Tb3Ni7B2 (P63/mmc): calculated and measured properties

Lattice constant a
- calculated, PBE: 5.082 Å
- measured: 5.097 Å (298 K)

Lattice constant c
- calculated, PBE: 14.29 Å
- measured: 14.31 Å (298 K)
- measured: 14.335 Å (298 K)